LaPd<sub>2</sub>SnAs [P4/nmm, no. 129] / DFT-r2SCAN / plasma frequency: 4.05 eV / rms Fermi velocity: 4.78 ×10⁵ m/s / resistivity times mean free path: 17.1 ×10⁻¹⁶ Ω m² / lowest plasma frequency: 2.68 eV / highest plasma frequency: 4.58 eV / resistivity times mean free path along best axis: 13.0 ×10⁻¹⁶ Ω m²
Rb2PaSi3O9 [P63/m] / DFT-r2SCAN / net moment: 0.00 μB/atom
RbMnRuCl<sub>6</sub> [P312, no. 149] / r2SCAN + SOC / magnetic anisotropy constant: 0.37 MJ/m³ / magnetic anisotropy energy: 0.30 meV per magnetic atom / spin magnetisation: 0.18 T
MgRhGa4 [Pmma] / DFT-r2SCAN / interband ε2 (3 eV): 20 / interband ε2 (5 eV): 7.4